Calculated properties

DFT-PBEsol run on Mn₂Rh₆B [Fm3̄m, #225] finished: cell volume per atom = 12.9 Å3/atom
r2SCAN+SOC run on Co₂AuCuSn₄ [P3̄m1, #164], (101̄0) facet, 10.5 Å slab finished: workfunction = 4.42 eV
DFT-HSE06 run on InCu3O2 [Cmce], (010) surface, 11.0 Å film finished: calculated band-gap energy = 0.97 eV
r2SCAN+rVV10 run on Ir₄Cu [I4/m, #87] finished: mean density of states in a window of roughly ±0.4 eV centred on EF = 0.881 states/eV per atom
MACE-MPA-0 (machine-learned potential) run on ScPdGa [P6̄m2, #187] finished: frequency of the lowest Γ-point optical mode (negative values denote imaginary frequencies) = 80.44 cm⁻¹
PBEsol+DMFT run on TaCo2 [Fd-3m], W substituting for Ta, 1 in 8 finished: largest paramagnetic-state d-shell local moment at long times = 0.254 μ_B, instantaneous d-shell moment (maximum over sites) = 1.479 μ_B
r2SCAN+rVV10 run on Y₂Pt₃AuAl₄ [P4̄m2, #115], neutral V_Al defect (site 1 of 3), 30-atom supercell, elemental reference states finished: ΔEf = 2.64 eV
DFT-PBEsol run on Nb₂WSi₃C₆ [P3m1, #156], neutral V_C defect (site 5 of 6), 48-atom simulation cell finished: mean density of states in a window of roughly ±0.4 eV centred on EF = 0.316 states/eV per atom
v2-sregTM run on TiTaO₄ [P2/c, #13], (001) facet, 7.5 Å slab finished: workfunction = 3.83 eV
BEEF-vdW run on ordered Mg₀.₅Zn₀.₅O [Pna2₁, #33], (100) facet, 8.5 Å slab finished: conduction band minimum below the vacuum level = 3.74 eV
r2SCAN+SOC run on MgCd5HgTe7 [P1], neutral Hg-on-Cd antisite (site 2 of 5), 28-atom cell, from the pure elements (remark: doubtful: it includes the strain energy of another functional's geometry) finished: ΔEf = 0.69 eV
DFT-HSE06 run on ordered In₀.₆Ga₀.₄N [Imm2, #44] finished: calculated largest eigenvalue gap in the neighborhood of the Fermi level = 1.192 eV, calculated energy of the lowest unoccupied state relative to the highest occupied state = 1.192 eV
PET-OMat-S (machine-learned potential) run on Pt2SnGeSe2 [P21] finished: bulk modulus K = 108 GPa
DFT-HSE06 run on Sr₂MgRhO₆ [I4/m, #87], (100) facet, 5.5 Å slab (remark: not the ground state) finished: calculated band-gap energy = 0.89 eV
r2SCAN+rVV10 run on A15 Ti₃Sb, Sn_Sb defect, sublattice concentration 1/8 (remark: doubtful: it includes the strain energy of another functional's geometry) finished: substitutional energy = 0.39 eV
DFT-HSE06 run on Mn₃Fe, (0001) film, ~12 Å thick ({0001} of the parent hexagonal lattice), outermost Fe replaced by Sn finished: mean density of states in a window of roughly ±0.2 eV centred on EF = 0.555 states/eV per atom
DFT-HSE06 run on r-TiAl₂, Ge_Al defect (next to 6 Al and 6 Ti), sublattice concentration 1/16 finished: substitutional energy = 0.22 eV
DFT-r2SCAN run on Cu2ZnIn2SeS4 [Cm] finished: D_calc = 4.854 g/cm^3, ⟨dNN⟩ = 2.356 Å, unit cell dimension a = 20.45 Å, unit-cell parameter b = 3.944 Å, unit-cell parameter c = 5.545 Å, conventional unit cell angle β = 105.7 deg
DFT-HSE06 run on Cu₄Al, (110) film, t_film ≈ 12 Å, surface ∥ parent {210}_cubic, outermost Cu → Pt finished: workfunction = 4.74 eV
PBEsol+SOC run on UIrGa5 [P4/mmm], Si substituting for Ga (12-fold site), 1 in 20 (remark: doubtful: it includes the strain energy of another functional's geometry) finished: substitutional energy = -0.03 eV
vdW-DF-C09 run on Hf₅MoRu₄ [P4/mmm, #123] (remark: doubtful: it includes the strain energy of another functional's geometry) finished: formation enthalpy = -0.63 eV per atom
DFT-PBEsol run on MgPtO3 [R3c], Cu substituting for Mg, 1 in 8 finished: total spin magnetic moment of the cell = 1.002 μ_B, maximum spin magnetic moment on a single atom = 0.580 μ_B
PBEsol+D3(BJ) run on Li2CaBr4 [C2/m], (110) surface, 8.1 Å film finished: VBM depth below vacuum = 6.78 eV
DFT-r2SCAN run on MgHfZn₂ [Fm3̄m, #225], (110) facet, 9.1 Å slab finished: calculated band-gap energy = 0.00 eV
r2SCAN+rVV10 run on ordered IrI₂.₅Br₀.₅ [Cm, #8] (remark: doubtful) finished: electron effective mass m* = 0.85 mₑ
DFT-PBEsol run on Pt₅PbSi [P4/mmm, #123], neutral V_Pt defect (11-fold site), 28-atom simulation cell finished: mean density of states in a window of roughly ±0.4 eV centred on EF = 0.246 states/eV per atom
DFT-PBEsol run on Sc₅Si₃ [I4/mcm, #140], (101) facet, 11.9 Å slab finished: mean density of states in a window of roughly ±0.2 eV centred on EF = 1.110 states/eV per atom
DFT-r2SCAN run on Pd₂NiAg₃Sn₂ [Pm, #6], Pt_Pd defect (site 2 of 2), sublattice concentration 1/8 finished: mean density of states in a window of roughly ±0.4 eV centred on EF = 0.458 states/eV per atom
DFT-PBEsol run on CuCdAlS₃ [Cm, #8], neutral Al_Cu defect, 36-atom simulation cell finished: average outward displacement of the defect's nearest neighbors = 0.005 Å, maximum atomic displacement in the host lattice = 0.124 Å
DFT-r2SCAN run on Zr₃NiAuCuAl₃ [P3, #143], neutral Bᵢ defect, 27-atom simulation cell finished: mean density of states in a window of roughly ±0.4 eV centred on EF = 0.476 states/eV per atom
DFT-HSE06 run on La2O3 [R-3c], (0001) surface, 5.1 Å film finished: surface energy σ = 0.89 J/m^2
HLE16 run on CsRb₂IrO₄ [I4̄m2, #119] finished: maximum spin magnetic moment on a single atom = 0.888 μ_B